formula & system & theory & remark & log10 of the rate constant of the reverse reaction in s⁻¹ at 250 °C \\
\hline
a-Ta2O5 (4.7 OH/nm²) & reaction O-H* + Ru(EtCp)2 → O-Ru(EtCp)* + EtCpH (Ru(EtCp)2 = bis(ethylcyclopentadienyl)ruthenium) at a full inhibitor layer of aniline (bound by aniline + OH* → C6H6N* + H2O; 3.9 per nm²), less one molecule per cell,, lateral cell area 1.27 nm², under 10 Pa of gas & transition-state theory on ωB97M-V//r2SCAN+rVV10 & not checked against measurements; from a constrained structure, not a true saddle; one patch of a glass that a learned potential made; the slab has a lower form; with estimated vibrations & 12.7 \\
bare W(110) & reaction Ru(EtCp)2 → C14H17Ru* + H* (by C-H scission; Ru(EtCp)2 = bis(ethylcyclopentadienyl)ruthenium) at a full inhibitor layer of butanethiol (bound by BuSH → C4H9* + S* + ½ H2; 2.7 per nm²), less one molecule per cell,, 1.48 nm² cell, gas at 10 Pa & transition-state theory on rev-vdW-DF2//r2SCAN+rVV10 & not checked against measurements; a spectator ligand has slipped on or left its metal; no path to this product was searched; with estimated vibrations & 0.6 \\